DFT results

r2SCAN predicts that W2C (space group Pbcn) has a weight gain in the first step of nickel uptake of 46.4 %. r2SCAN+rVV10 with HSE06 band edges gives cubic NaCl(100) on monoclinic Te2O5(100) a valence band lineup (NaCl measured from Te2O5) of 1.14 eV and a conduction band lineup (NaCl measured from Te2O5) of 4.49 eV. r2SCAN gives the (21-30) BaNb4O11 surface (space group P6322) a surface formation energy of 0.9 J/m². r2SCAN predicts that an amorphous SiO2/HfO2 gate stack with 75% Al–25% P oxide dipole layer (remark: a learned potential made the glass) has a shift in threshold voltage of 0.041 V, an added thickness of 2.42 angstrom and an energy per cation relative to the crystalline oxide of 0.060 eV. r2SCAN+rVV10 with HSE06 band edges gives a cubic Fe(100) contact on cubic CaS(100) (remark: this method failed a lab check: a barrier's change between two metals on one substrate) an n-SBH of 0.450 eV and a p-SBH of 2.95 eV. r2SCAN+rVV10 with HSE06 band edges gives a monoclinic Ni3Sn4(100) contact on TiO2(112) (I41/amd) (remark: this method failed a lab check: a barrier's change between two metals on one substrate) an n-SBH of 0.245 eV and a p-SBH of 3.35 eV. r2SCAN+rVV10 predicts that Pm-3m ScPd3(100) on Ima2 Ba2In2O5(100) (remark: this method failed a lab check: work of separation) has a work of separation W_sep of 2.74 J/m². HSE06 with r2SCAN's spin-orbit shift predicts that the 2D heterostructure MoS2/PtSe2 has a theoretical energy gap of PtSe2 of 1.74 eV and a theoretical energy gap of MoS2 of 2.07 eV. r2SCAN+rVV10 predicts that cubic CsF(100) on a tetragonal Ba2ZrO4(001) substrate has a work of separation W_sep of 0.800 J/m², a minimum interfacial distance of 2.72 angstrom and an interface dipole potential step ΔV of -0.749 eV. r2SCAN+rVV10 with HSE06 band edges gives Pm-3m BaSnO3(100) on P-4m2 InGaAs2(001) [zincblende (100)] a valence band lineup (BaSnO3 measured from InGaAs2) of -1.85 eV and a conduction band lineup (BaSnO3 measured from InGaAs2) of 0.178 eV. r2SCAN+rVV10 gives TiV2C (space group P4/nmm) (partner: MgO(001)) a work of adhesion to the MgO(001) surface from r2SCAN with the rVV10 van der Waals correction of 2.43 J/m². r2SCAN+rVV10 gives fcc Ni(100) on a B2 TbMg(100) substrate a work of separation W_sep of 3.67 J/m², a minimum interfacial distance of 2.50 angstrom and a ΔΦ (Ni relative to TbMg) of 2.19 eV. HSE06 predicts that CuBeAlSi2S7 (space group P31) has a theoretical band-gap energy of 2.9 eV. r2SCAN+rVV10 with HSE06 band edges predicts that a fcc Au(110) contact on trigonal CaMg2Bi2(0001) (remark: this method failed a lab check: a barrier's change between two metals on one substrate) has an n-SBH of 0.803 eV. r2SCAN+rVV10 with HSE06 band edges gives rhombohedral BaGeF6(10-10) on HfO2(010) (Pbca) a valence band lineup (BaGeF6 measured from HfO2) of -2.57 eV and a conduction band lineup (BaGeF6 measured from HfO2) of -0.0288 eV. r2SCAN gives TiVW2 (space group Fm-3m) a theoretical density of 12.84 g cm⁻³, a formation energy with respect to competing phases of 111 meV per atom, an energy of cohesion of 6.28 eV/atom and a D(E_F) of 1.14 per eV per atom.